Computed values

Q: What does DFT-PBEsol give for As_P in cubic indium phosphide [F-43m, cubic] (1 of 16 replaced)?
A: The theoretical largest spacing between adjacent energy levels near the Fermi level is 0.505 eV and the theoretical HOMO-LUMO energy gap ΔEHL is 0.505 eV.
Experimentally, InP (F-43m) has a band gap of 1.3 eV (p-type).

Task: estimate the r2SCAN+rVV10 result for Sb_Te (site 3 of 3) in ordered MoSe0.5Te1.5 [P3m1, trigonal] (1 of 12 replaced).
Answer: theoretical largest spacing between adjacent energy levels near the Fermi level 0.537 eV and theoretical HOMO-LUMO energy gap ΔEHL 0.000 eV

Task: estimate the rSCAN result for neutral Ta_i in Ba3NiTa2O9 (barium nickel tantalate) [P-3m1, trigonal] (periodic cell with 30 atoms).
Answer: theoretical largest spacing between adjacent energy levels near the Fermi level 1.175 eV and theoretical HOMO-LUMO energy gap ΔEHL 0.000 eV

Task: estimate the DFT-r2SCAN result for neutral Sn_Ge in GeO8SiSn2 [P2, monoclinic] (periodic cell with 48 atoms).
Answer: theoretical largest spacing between adjacent energy levels near the Fermi level 3.009 eV and theoretical HOMO-LUMO energy gap ΔEHL 3.009 eV

Task: estimate the HSE06@PBE result for neutral Vac_N (site 1 of 4) in AlB5N6 [R3, rhombohedral] (periodic cell with 48 atoms).
Answer: theoretical largest spacing between adjacent energy levels near the Fermi level 2.143 eV, theoretical HOMO-LUMO energy gap ΔEHL 1.207 eV, net spin magnetization integrated over the cell 1 Bohr magnetons and highest spin moment of any atom 0.139 Bohr magnetons

Task: estimate the DFT-PBE result for Ga_Zn in BeO2Zn [Pmn21, orthorhombic] (with 12.5% gallium and -2% equibiaxial strain parallel to (001) in the ordered crystal's frame).
Answer: theoretical largest spacing between adjacent energy levels near the Fermi level 2.136 eV and theoretical HOMO-LUMO energy gap ΔEHL 0.000 eV

Task: estimate the DFT (LDA) result for Bi_Te (next to 3 Ge and 3 Sc) in Ge2SbScTe5 [P3m1, trigonal] (1 of 20 replaced).
Answer: theoretical largest spacing between adjacent energy levels near the Fermi level 0.352 eV and theoretical HOMO-LUMO energy gap ΔEHL 0.000 eV

Q: What does SCAN give for C_N (site 4 of 4) in ordered In0.75Al0.25N [P3m1, trigonal] (1 of 16 replaced)?
A: The theoretical largest spacing between adjacent energy levels near the Fermi level is 0.486 eV and the theoretical HOMO-LUMO energy gap ΔEHL is 0.000 eV.

Task: estimate the DFT-r2SCAN result for ordered Si0.5Ge2.5N4 [Pm, monoclinic].
Answer: theoretical largest spacing between adjacent energy levels near the Fermi level 3.017 eV and theoretical HOMO-LUMO energy gap ΔEHL 3.017 eV

Task: estimate the DFT-r2SCAN result for neutral Vac_Hf in Hf2O8TiZr [I-42m, tetragonal] (periodic cell with 24 atoms).
Answer: theoretical largest spacing between adjacent energy levels near the Fermi level 3.524 eV and theoretical HOMO-LUMO energy gap ΔEHL 3.524 eV

Q: What does r2SCAN+rVV10 give for WMoS3Se [P3m1]?
A: The theoretical largest spacing between adjacent energy levels near the Fermi level is 0.847 eV and the theoretical HOMO-LUMO energy gap ΔEHL is 0.847 eV.

Task: estimate the DFT-PBEsol result for Cl_O (site 2 of 6) in TiSiO4 (titanium orthosilicate) [P2, monoclinic] (1 of 24 replaced).
Answer: theoretical largest spacing between adjacent energy levels near the Fermi level 3.352 eV and theoretical HOMO-LUMO energy gap ΔEHL 0.458 eV